First-principles data

| formula | case | theory | remark | total electron impact ionisation cross-section at 50 eV [Å²] | total electron impact ionisation cross-section at 70 eV [Å²] | total electron impact ionisation cross-section at 100 eV [Å²] | total electron impact ionisation cross-section at 200 eV [Å²] | total electron impact ionisation cross-section at 500 eV [Å²] | total electron impact ionisation cross-section at 1000 eV [Å²] |
|---|---|---|---|---|---|---|---|---|---|
| gaseous Co(allyl)(CO)3 | name: (allyl)tricarbonylcobalt | binary-encounter-Bethe (BEB) theory on G0W0 levels//ωB97X-D3(BJ) | not checked against measurements | 18.3 | 20.2 | 20.7 | 17.8 | 11.3 | 7.08 |
| gaseous SiMe2(SiH3) | name: dimethyl(silyl)silicon | binary-encounter-Bethe (BEB) theory on G0W0 levels//ωB97X-D3(BJ) | not checked against measurements | 15.0 | 15.1 | 14.1 | 10.6 | 5.90 | 3.51 |
| gaseous Rh(MeCp)(CO) | name: carbonyl(methylcyclopentadienyl)rhodium | binary-encounter-Bethe (BEB) theory on G0W0 levels//ωB97X-D3(BJ) | not checked against measurements; a ground state's spin is unsure | 24.1 | 25.4 | 24.9 | 20.0 | 11.9 | 7.23 |
| gaseous TiCp2 | name: bis(cyclopentadienyl)titanium | binary-encounter-Bethe (BEB) theory on G0W0 levels//ωB97X-D3(BJ) | not checked against measurements | 28.0 | 29.2 | 28.2 | 22.2 | 13.0 | 7.86 |
| gaseous Ti(C5Me5) | name: (pentamethylcyclopentadienyl)titanium | binary-encounter-Bethe (BEB) theory on G0W0 levels//ωB97X-D3(BJ) | not checked against measurements; a ground state's spin is unsure | 31.0 | 32.1 | 30.8 | 24.0 | 14.0 | 8.45 |
| gaseous Ru(dmbd)(CO)2 | name: dicarbonyl(2,3-dimethylbutadiene)ruthenium | binary-encounter-Bethe (BEB) theory on G0W0 levels//ωB97X-D3(BJ) | not checked against measurements | 27.3 | 29.0 | 28.4 | 22.9 | 13.6 | 8.32 |
| gaseous Sc(MeCp)2 | name: bis(methylcyclopentadienyl)scandium | binary-encounter-Bethe (BEB) theory on G0W0 levels//ωB97X-D3(BJ) | not checked against measurements | 34.2 | 35.6 | 34.2 | 26.7 | 15.5 | 9.37 |
| gaseous Ta(NMe2)4 | name: tetrakis(dimethylamido)tantalum | binary-encounter-Bethe (BEB) theory on G0W0 levels//ωB97X-D3(BJ) | not checked against measurements | 40.8 | 42.6 | 41.1 | 32.3 | 18.8 | 11.3 |